Computed values

4Hb-Se2Ta, neutral Ta-site vacancy (site 1 of 2), supercell of 36 atoms, under selenium-rich conditions; r2SCAN+D3(BJ); formation energy 1.14 eV
Hf4C3N (Pm-3m), neutral O interstitial, 32-atom cell, from the pure elements; r2SCAN (remark: doubtful); formation energy 0.42 eV
In3P2Sb (P3m1), neutral In vacancy (next to 3 P and 1 Sb), under +2% of biaxial strain in the (0001) plane ({111} on the underlying cubic axes), 24-atom cell, from the pure elements; PBEsol (remark: doubtful); formation energy 2.37 eV
Br2CsGeI (Pm), neutral antisite Br on the I sublattice, supercell size: 30 atoms, reference: pure elements; PBEsol; formation energy -0.39 eV
SSe3SnTi (P3m1), neutral interstitial H atom, supercell size: 24 atoms, reference: pure elements; LDA (remark: doubtful: it includes the strain energy of another functional's geometry); formation energy -0.26 eV
CHfNZr (P3m1), neutral N-site vacancy, supercell size: 36 atoms, reference: pure elements; SevenNet-0 (machine-learned potential); formation energy 2.96 eV
barium strontium niobium oxide (BaSrNb2O6) (Fm-3m), neutral Nb-site vacancy, supercell size: 30 atoms, reference: pure elements; MACE-MPA-0 (machine-learned potential); formation energy 2.36 eV
GePt2SiTi2 (R3m), neutral Ge-site vacancy, supercell size: 24 atoms, reference: pure elements; PBEsol; formation energy 4.01 eV
CsCl-type MgRh (Pm-3m), neutral Mg-site vacancy, supercell of 32 atoms, under magnesium-rich conditions; PBE; formation energy 3.44 eV
TaWC2 (P-6m2), neutral Ta-on-W antisite, 32-atom cell, from the pure elements; PBEsol; formation energy -1.12 eV
Ru-Al compound RuAl2 (I4/mmm), neutral antisite Ru on the Al sublattice, supercell of 27 atoms, under aluminum-rich conditions; PBE; formation energy 3.68 eV
GeSiO4 (Pmmm), neutral Ge vacancy (site 1 of 2), 36-atom cell, from the pure elements; LDA (remark: doubtful: it includes the strain energy of another functional's geometry); formation energy 10.80 eV
Mg3ICl5 (P31m), neutral Mg-on-Cl antisite (site 1 of 2), 27-atom cell, from the pure elements; rev-vdW-DF2; formation energy 5.46 eV
indium gallium nitride (In2GaN3) (Imm2), neutral Ga-site vacancy, supercell size: 30 atoms, reference: pure elements; SevenNet-l3i5 (machine-learned potential); formation energy 7.19 eV
chalcopyrite CuGaSe2, neutral Se-site vacancy, supercell size: 32 atoms, reference: pure elements; PBEsol+D3 (remark: doubtful: it includes the strain energy of another functional's geometry); formation energy 2.84 eV
ordered Ge1.5Si1.5N4 (R-3m), neutral Si-site vacancy (4-fold site), supercell size: 28 atoms, reference: pure elements; PBE; formation energy 9.75 eV
2H-Se2W, neutral Se-site vacancy, supercell of 24 atoms, under selenium-rich conditions; LDA (remark: doubtful: it includes the strain energy of another functional's geometry); formation energy 3.28 eV
BiCa4OP (I4mm), neutral O-site vacancy, supercell size: 35 atoms, reference: pure elements; r2SCAN+D4 (remark: doubtful: it includes the strain energy of another functional's geometry); formation energy 6.96 eV
strontium titanium tin oxide (Sr2TiSnO6) (I4/m), neutral O-site vacancy (6-fold site), supercell size: 30 atoms, reference: pure elements; PBEsol; formation energy 4.58 eV
platinum arsenide (PtAs2) (P-3m1), neutral Pt-site vacancy, supercell of 27 atoms, under arsenic-rich conditions; PBE+D3(BJ); formation energy 1.06 eV
yttrium scandium indium nitride (Y3Sc4InN8) (Pmmm), neutral antisite Y on the Sc sublattice, supercell size: 32 atoms, reference: pure elements; PBEsol; formation energy 0.22 eV
Sn3Ge2Si (P3m1), neutral Ge vacancy (next to 1 Ge and 3 Si), 24-atom cell, from the pure elements; PET-OMAD-S (machine-learned potential); formation energy 1.33 eV
HfS3SeZr (P3m1), neutral native Se interstitial, supercell size: 24 atoms, reference: pure elements; r2SCAN+rVV10 (remark: doubtful: it includes the strain energy of another functional's geometry); formation energy 2.35 eV
Na-Cd-Pb compound Na2CdPb (F-43m), neutral antisite Pb on the Cd sublattice, supercell size: 32 atoms, reference: pure elements; PBEsol; formation energy 0.34 eV
magnesium zinc oxide (Mg2ZnO3) (P-1), neutral O-site vacancy (site 2 of 4), supercell size: 24 atoms, reference: pure elements; LAK (remark: doubtful: it includes the strain energy of another functional's geometry); formation energy 6.64 eV
ordered BeSe0.75S0.25 (P-43m), neutral Be-site vacancy, supercell size: 64 atoms, reference: pure elements; r2SCAN; formation energy 4.12 eV
Ni-Al compound NiAl7 (P-1), neutral antisite Al on the Ni sublattice, supercell of 32 atoms, under nickel-rich conditions; PBE (remark: doubtful: it includes the strain energy of another functional's geometry); formation energy 1.07 eV
titanium gallium aluminum carbide (Ti4GaAlC2) (P-6m2), neutral Ga-site vacancy, supercell size: 32 atoms, reference: pure elements; SevenNet-l3i5 (machine-learned potential); formation energy 2.35 eV
CdSSe4Zn4 (Cm), neutral Zn-site vacancy (site 2 of 4), supercell size: 30 atoms, reference: pure elements; r2SCAN (remark: doubtful: it includes the strain energy of another functional's geometry); formation energy 3.63 eV
Ga2NP (P3m1), neutral P vacancy (site 1 of 3), 36-atom cell, from the pure elements; PBE; formation energy 1.59 eV
PdNi3Si4 (Pm), neutral Si-on-Ni antisite (site 3 of 3), 32-atom cell, from the pure elements; SevenNet-0 (machine-learned potential); formation energy 1.36 eV
potassium lithium titanium oxide (KLiTi4O8) (F-43m), neutral O-site vacancy (3-fold site), supercell size: 28 atoms, reference: pure elements; MACE-MPA-0 (machine-learned potential); formation energy 4.14 eV